DFT results

crystal  symmetry  system  observed  functional  remark  result
monoclinic ZnInSnN₃  Cc, monoclinic  -  -  PBE0  -  calculated Eg (direct) 1.760 eV
tetragonal HfMn₂Hg₃  P4/mmm, tetragonal  -  -  r2SCAN  -  magnetic moment 0.00 μB/atom
CoPd3  P4/nmm  on the lattice of CoNi3  unstrained CoPd3 (phase not stated): saturation moment per atom 0.85 μB (extrapolated to 0 K and infinite field, magnetic induction)  HSE06  -  magnetic moment 0.75 μB/atom
tetragonal CS₂  P4₂/mnm, tetragonal  at 2 GPa  -  PET-OMat-S+D3(BJ) (machine-learned potential)  -  V/N 22.2 Å3/atom
monoclinic HfSnSe₂Te₂  Cm, monoclinic  on the lattice of HfTiSe2Te2  -  rVV10  -  compression modulus 47 GPa
O1-NiO₂  P3̄m1, trigonal  +1.5% uniaxial strain along [0001]  -  rVV10  doubtful: it relaxed to a cell whose proportions differ from the given one's by over 8%  me* 0.77 m0
ullmannite-type IrBiSe  -  +1.6% uniaxial strain along [111], other dimensions held  -  WC  -  calculated Eg (direct) 0.989 eV
Y2GaAlN4  C2/m  -0.5% uniaxial strain along [010]  -  HSE06  -  calculated band gap 2.16 eV